DFT results

With DFT (PBE), we obtain for Ga16Ni6PtTi6 (Fm-3m) a maximum atom-resolved spin moment of 0.000 μ_B.
Calculations on CdFe4Mn3O12 (C2/m) with DFT (r2SCAN) yield a maximum atom-resolved spin moment of 3.960 μ_B.
With DFT (PBE), we obtain for MnSiW4 (P4/mcc) a maximum atom-resolved spin moment of 0.710 μ_B.
With PBE+U, we obtain for LiEuB3S6 (Cc) a maximum atom-resolved spin moment of 6.740 μ_B.
Calculations on Hf2RuVO8 (Cmm2) with SCAN (remark: doubtful) yield a maximum atom-resolved spin moment of 1.064 μ_B.
Calculations on H3KTi (Pm-3m) (constrained to the KVH3 lattice) with DFT (PBE) yield a maximum atom-resolved spin moment of 0.951 μ_B.
Calculations on NaCrF4 (P21/c) with DFT (r2SCAN) yield a maximum atom-resolved spin moment of 2.850 μ_B.
Calculations on F2Fe2Na2O3 (C2/m) with PBE+U yield a maximum atom-resolved spin moment of 4.180 μ_B.
With hybrid DFT (HSE06), we obtain for a nanosheet of BrINi (constrained to the NiClI lattice) a maximum atom-resolved spin moment of 1.493 μ_B.
Calculations on CoO6Rb4V (Amm2) with DFT (r2SCAN) yield a maximum atom-resolved spin moment of 2.890 μ_B.
Calculations on CuMn3O16P4 (Pm) with PBE+U yield a maximum atom-resolved spin moment of 3.910 μ_B.
With LDA (VWN)+U, we obtain for a nanosheet of Cl2Co (ε = +4% along the shortest lattice translation, zero transverse strain) a maximum atom-resolved spin moment of 2.669 μ_B.
With PBE+U, we obtain for HfTi2VO8 (Cm) (+3% biaxial strain in the (001) plane) a maximum atom-resolved spin moment of 1.067 μ_B.
Calculations on PbMnI4 (R-3m) with DFT (LDA) yield a maximum atom-resolved spin moment of 4.739 μ_B.
Calculations on K3NiO4V (Cmcm) with DFT (r2SCAN) yield a maximum atom-resolved spin moment of 0.990 μ_B.
With SCAN, we obtain for BaMnO3 (P63mc) (+1.5% biaxial strain in the (0001) plane) a maximum atom-resolved spin moment of 2.684 μ_B. When unstrained BaMnO3 (hexagonal, P63/mmc) is measured, the ordered moment is 3 μB (for Mn, 1.8 K).
With PBE+U, we obtain for B2O7SrV2 (R32) a maximum atom-resolved spin moment of 1.870 μ_B.
With WC, we obtain for MnSe (R-3m) (-1% biaxial strain parallel to (0001)) a maximum atom-resolved spin moment of 4.167 μ_B.
Calculations on MgMnO2 (P3m1) with WC (remark: not the ground state) yield a maximum atom-resolved spin moment of 3.918 μ_B.
Calculations on Ta10NiGa7 (P-31m) with DFT (PBE) yield a maximum atom-resolved spin moment of 0.000 μ_B.
Calculations on cubic F6MnRb2 with optB88-vdW+U yield a maximum atom-resolved spin moment of 2.904 μ_B.
Calculations on Ca3CrNiO6 (C2/c) with DFT (r2SCAN) yield a maximum atom-resolved spin moment of 2.800 μ_B.
Calculations on CaF8Mn2 (I422) with PBE+U yield a maximum atom-resolved spin moment of 3.840 μ_B.
Calculations on O8TaTiV2 (Cm) ((001) plane strained biaxially by -3%, remaining dimensions unchanged) with PBEsol0 yield a maximum atom-resolved spin moment of 1.204 μ_B.